Formula	Space group	Theory	Formation energy [eV/atom]
KNb2O6Rb	R3m, #160	r2SCANh	-2.74
NaO4Pd2	Pm, #6	r²SCAN	-0.81
Au4HoMg2	I4/mmm, #139	vdW-DF3-opt2	-0.70
Na4Se4Sn	P-421c, #114	r²SCAN	-1.10
AsCrTi	Pnma, #62	r²SCAN	-0.66
Mg3N4W	Pmn21, #31	GGA-PBEsol	-0.94
Mo3Si2V3	R32, #155	r²SCAN	-0.52
Be2C2Ta	I4/mmm, #139	r²SCAN	0.06